Computed values

Calculations on W3Si4Ge2 (space group Fmm2) with SevenNet-l3i5 (machine-learned potential) yield a ΔH_f of -0.22 eV per atom.
With DFT (PBEsol), we obtain for Rh3Bi2S2 (space group C2/m) a mean density of states in a window of roughly ±0.4 eV centred on E_F of 0.499 states/eV per atom.
Calculations on a neutral vacant carbon site in Zr3CN2 (space group P-3m1) (supercell size: 24 atoms, reference: pure elements) with SevenNet-0 (machine-learned potential) yield a defect formation energy of 1.93 eV.
With PET-OMat-S (machine-learned potential), we obtain for a neutral vacant indium site (next to 2 As and 2 P) in In4P2AsSb (space group Amm2) (supercell size: 32 atoms, reference: pure elements) a defect formation energy of 3.18 eV.
Calculations on the (110) facet of MoHfN2O2 (space group C2/m) (11.2-Å-thick slab) with HSE06@PBE (remark: doubtful: the cells may differ in a second way, such as a distortion that only some of them made, so their differences needn't come from the stated change) yield a calculated band gap of 2.75 eV.
With DFT (LDA), we obtain for the (010) facet of TiZrN (space group Cmmm) (3.8-Å-thick slab) a work function of 3.75 eV.
Calculations on cobalt-site platinum in Co2Mo (space group Fd-3m) (on 1 of 16 sublattice sites) with DFT (PBEsol) yield a substitution energy E_sub of 0.17 eV.
With vdW-DF-cx, we obtain for neutral antisite tin on the hafnium sublattice in Hf2CSn MAX phase (calculated in a cell of 32 atoms) a mean density of states in a window of roughly ±0.4 eV centred on E_F of 0.346 states/eV per atom.
Calculations on Au2AgPd (space group P-6m2) with DFT (PBE) yield a volume of 17.2 Å³/atom.
Calculations on a neutral vacant molybdenum site in C40 moly disilicide (27-atom supercell, Si-rich conditions) with DFT (r2SCAN) yield a defect formation energy of 1.96 eV.
With r²SCAN+D3(BJ), we obtain for Al4As3P (space group P-43m) an electron effective mass of 0.30 mₑ.
Calculations on the (11-20) surface of AlCu2InO4 (space group P-3m1) (6.2 Å film) with DFT (PBE) yield a valence band maximum below the vacuum level of 4.72 eV.
With PET-OMat-S (machine-learned potential), we obtain for the (100) facet of Ni2GeSi (space group P21) (9.3-Å-thick slab) a surface energy γ of 0.56 J/m².
Calculations on the (11-20) facet of MoSiC2 (space group P63mc) (6.2-Å-thick slab) with DFT (PBE) yield an average distance from each atom to its closest neighbor of 1.875 Å, an extent of the slab's atomic coordinates along the surface normal of 4.973 Å and a closest atom–atom distance of 1.797 Å.
Calculations on a neutral vacant nitrogen site (site 3 of 3) in Nb3Ta2N5 (space group P-6m2) (calculated in a cell of 40 atoms) with DFT (r2SCAN) yield an average outward displacement of the defect's nearest neighbors of 0.014 Å and a maximum atomic displacement in the host lattice of 0.026 Å.
With DFT (PBE), we obtain for the (110) facet of zircon-type scandium orthophosphate (4.7-Å-thick slab) a surface energy γ of 0.73 J/m².
Calculations on the (010) facet of vanadium-gallium (space group Cmmm) (6.2-Å-thick slab) with RPBE+SOC yield a work function of 4.40 eV.
With DFT (PBEsol), we obtain for a neutral Ge vacancy in Heusler FeCo2Ge (space group Fm-3m) (32-atom cell, from the pure elements) a defect formation energy of 1.96 eV.
With DFT (PBEsol), we obtain for P substituting for S in Cd3SSe2 (space group P-3m1) (1 in 4) a unit cell dimension a of 3.925 Å, a lattice parameter c of 9.655 Å, a ⟨d⟩ from the doped site to its 6 NNs of 2.692 Å and a relative change in volume per atom of -0.104 %.
Calculations on the (11-20) facet of Ni2CoSi6 (space group P-3m1) (3.8-Å-thick slab) with DFT (PBEsol) yield a work function of 4.69 eV.
Calculations on the (110) surface of zinc-blende CdTe (space group F-43m) (4.7 Å film) with DFT (PBE) yield a surface energy γ of 0.16 J/m².
Calculations on HfZrS4 (space group Imma) with PET-MAD-S 1.6 (machine-learned potential) yield a volume of 23.5 Å³/atom.
With DFT (PBEsol), we obtain for cobalt-site ruthenium (site 6 of 10) in Co5Fe (space group Cm) (5% Ru doping) (remark: doubtful: the cell may not be fully relaxed) a relative change in volume per atom of 1.193 %.
With DFT (r2SCAN), we obtain for the (001) surface of MoSi2-type Au2Al (space group I4/mmm) (13.1 Å film) a work function of 4.82 eV.
With DFT (PBEsol), we obtain for a neutral vacant gallium site (site 2 of 3) in Ga3InO6 (space group R3) (calculated in a cell of 40 atoms) an average outward displacement of the defect's nearest neighbors of 0.170 Å and a maximum atomic displacement in the host lattice of 0.206 Å.
With SevenNet-0 (machine-learned potential), we obtain for Ge2N2O (space group Cmc21) a polycrystalline shear modulus in the Voigt-Reuss-Hill approximation of 52.90 GPa, a VRH Young's modulus of 127.2 GPa, a polycrystalline Poisson's ratio ν (Hill average) of 0.203, a polycrystalline longitudinal elastic wave velocity v_l of 5.681 km/s, a transverse sound velocity v_t of the polycrystalline aggregate of 3.470 km/s and a Debye temperature from elastic constants of 469.9 K.
With DFT (PBEsol), we obtain for the (010) facet of AlGaN2 (space group Pmc21) (10.9-Å-thick slab) a valence band maximum below the vacuum level of 5.89 eV.
With DFT (r2SCAN), we obtain for Pb2Si2GeC3 (space group Fmm2) (remark: doubtful: it includes the strain energy of another functional's geometry) an alloy formation enthalpy from the P-4m2 parent compounds PbSiGe2 and PbSiC2 of 166.8 meV per atom.
Calculations on ZnCd2Pt (space group P4/mmm) with DFT (PBEsol) yield a volume of 17.2 Å³/atom.
Calculations on the (11-20) facet of wurtzite cadmium(II) sulfide (space group P63mc) (10.3-Å-thick slab) with DFT (LDA) yield a valence band maximum below the vacuum level of 6.21 eV. Measurements on CdS (P63mc) find an ionisation energy of 7.21 eV.
Calculations on the (11-20) facet of MoHfCN (space group P3m1) (7.4-Å-thick slab) with DFT (LDA) yield a mean density of states in a window of roughly ±0.2 eV centred on E_F of 0.561 states/eV per atom.
Calculations on the (010) facet of NbTaAs4 (space group Cm) (10.1-Å-thick slab) with DFT (r2SCAN) yield an average distance from each atom to its closest neighbor of 2.563 Å, an extent of the slab's atomic coordinates along the surface normal of 8.777 Å and a closest atom–atom distance of 2.445 Å.